Within rMS-RPBEl, Cd2Li2Rb2SeS3 (space group C2) is found to have an energy of mixing from RbLiCdS2 and RbLiCdSe2 in the I-4m2 structure of 2.211 meV/atom.